crystal & system & theory & remark & result \\
\hline
amorphous In-Ga-Zn-O (In:Ga:Zn = 3:2:1) & Ga atom (with a share of the trapped electrons; neighbours O at 1.85, 1.90 and 1.95 Å; nearest metal Ga at 2.44 Å; 1.77 Å from the defect) at an O vacancy (charge 0; the missing O was bonded to 2 In and 2 Ga; nearest metals Ga at 1.7 Å, Ga at 1.8 Å, In at 2.0 Å, In at 2.4 Å and In at 3.5 Å) & LAK on r2SCAN geometries & such values missed their lab check; a learned potential made the glass; includes a lasting rearrangement of the glass; the sign means little, as η is near 1 & ⁷¹Ga quadrupole coupling C_Q (eQV_zz/h) 19.1 MHz; EFG tensor asymmetry 0.80 \\
amorphous In-Ga-Zn-O (In:Ga:Zn = 1:3:2) & Ga atom (bonded to 4 O; 3.26 Å from the defect) at an O vacancy (charge 0; the missing O was bonded to 1 In and 2 Ga; nearest metals Ga at 1.8 Å, In at 1.8 Å, Ga at 2.8 Å, Ga at 3.3 Å and Zn at 3.3 Å) & LAK on r2SCAN geometries & such values missed their lab check; a learned potential made the glass & ⁷¹Ga quadrupole coupling C_Q (eQV_zz/h) 21.7 MHz \\
amorphous Ga-Zn-O with Ga:Zn = 2:1 & Ga atom (bonded to 4 O; 3.76 Å from the defect) at an O vacancy (charge +2; the missing O was bonded to 2 Ga and 1 Zn; nearest metals Zn at 1.9 Å, Ga at 1.9 Å, Ga at 3.0 Å, Zn at 3.3 Å and Ga at 3.5 Å) & HSE06 on r2SCAN geometries & such values missed their lab check; a learned potential made the glass & ⁷¹Ga quadrupole coupling C_Q (eQV_zz/h) -16.4 MHz \\
amorphous In-Ga oxide (In:Ga = 1:2) & Ga atom (bonded to 4 O at 1.80 to 1.93 Å), defect-free, quenched sample 8 & HSE06 on r2SCAN geometries & such values missed their lab check; a learned potential made the glass & ⁷¹Ga quadrupole coupling C_Q (eQV_zz/h) 23.5 MHz \\
amorphous InGaZnO4 (cooled at 3 K/ps) & Ga atom (bonded to 4 O; 2.72 Å from the defect) at an O vacancy (charge +2; the missing O was bonded to 3 Ga; nearest metals Ga at 1.6 Å, Ga at 2.1 Å, Ga at 2.7 Å, Ga at 2.7 Å and In at 3.2 Å) & HSE06 on r2SCAN geometries & such values missed their lab check; a learned potential made the glass; includes a lasting rearrangement of the glass & ⁷¹Ga quadrupole coupling C_Q (eQV_zz/h) -10.7 MHz \\
amorphous In-Ga-O with In:Ga = 1:1 & Ga atom (bonded to 5 O at 1.86 to 2.17 Å), defect-free, quenched sample 8 & r²SCAN & such values missed their lab check; a learned potential made the glass & ⁷¹Ga quadrupole coupling C_Q (eQV_zz/h) -15.0 MHz; EFG tensor asymmetry 0.53 \\
amorphous Ga-Zn-O with Ga:Zn = 5:1 & Ga atom (bonded to 5 O; 3.43 Å from the defect) at interstitial H (charge +1; as a hydroxyl; nearest metals Ga at 2.3 Å, Ga at 2.8 Å, Ga at 2.9 Å, Zn at 2.9 Å and Ga at 3.1 Å) & HSE06 on r2SCAN geometries & such values missed their lab check; a learned potential made the glass & ⁷¹Ga quadrupole coupling C_Q (eQV_zz/h) 24.6 MHz \\
amorphous Ga-Zn-O with Ga:Zn = 1:1 & Ga atom (bonded to 4 O at 1.83 to 1.88 Å) (the 2nd highest in coupling of 3 such), defect-free, quenched sample 6 & r²SCAN & such values missed their lab check; a learned potential made the glass & ⁷¹Ga quadrupole coupling C_Q (eQV_zz/h) -11.1 MHz; EFG tensor asymmetry 0.84 \\
Ga$_{2}$O$_{3}$ in the amorphous phase & Ga atom (bonded to 4 O; 3.65 Å from the defect) at an O vacancy (charge 0; the missing O was bonded to 3 Ga; nearest metals Ga at 1.4 Å, Ga at 1.7 Å, Ga at 2.3 Å, Ga at 3.3 Å and Ga at 3.4 Å) & HSE06 on r2SCAN geometries & such values missed their lab check; a learned potential made the glass; includes a lasting rearrangement of the glass & ⁷¹Ga quadrupole coupling C_Q (eQV_zz/h) -14.4 MHz \\
amorphous In-Ga-Zn-O (In:Ga:Zn = 2:3:1) & Ga atom (bonded to 4 O; 3.91 Å from the defect) at interstitial H (charge +1; as a hydroxyl; nearest metals Ga at 2.3 Å, Ga at 2.5 Å, Ga at 2.5 Å, Ga at 2.9 Å and Zn at 3.0 Å) & LAK on r2SCAN geometries & such values missed their lab check; a learned potential made the glass; includes a lasting rearrangement of the glass & ⁷¹Ga quadrupole coupling C_Q (eQV_zz/h) -16.6 MHz \\
amorphous In-Ga oxide (In:Ga = 1:5) & Ga atom (neighbours O at 1.84, 1.85, 1.86 and 1.88 Å; nearest metal Ga at 3.16 Å; 2.27 Å from the defect) at an O vacancy (charge +2; the missing O was bonded to 1 In and 2 Ga; nearest metals Ga at 1.9 Å, In at 2.2 Å, Ga at 2.3 Å, Ga at 3.2 Å and Ga at 3.3 Å) & LAK on r2SCAN geometries & such values missed their lab check; a learned potential made the glass & ⁷¹Ga quadrupole coupling C_Q (eQV_zz/h) 20.2 MHz; EFG tensor asymmetry 0.48 \\
amorphous In-Ga-Zn oxide (In:Ga:Zn = 1:2:1) & Ga atom (with a share of the trapped electrons; neighbours O at 1.89, 1.94 and 1.95 Å; nearest metal In at 2.81 Å; 1.81 Å from the defect) at an O vacancy with one H 3.9 Å away (charge -1; as H on metal; the missing O was bonded to 1 In, 2 Ga and 1 Zn; the metals nearest to the vacant site are Ga at 1.8 Å, In at 2.0 Å, In at 2.2 Å, Zn at 2.5 Å and In at 3.2 Å) & HSE06 on r2SCAN geometries & such values missed their lab check; a learned potential made the glass; the structure isn't a minimum in HSE06; metals trap two of the electrons, and in HSE06 such forms are almost never as stable as charge +1 & ⁷¹Ga quadrupole coupling C_Q (eQV_zz/h) -18.8 MHz; EFG tensor asymmetry 0.55 \\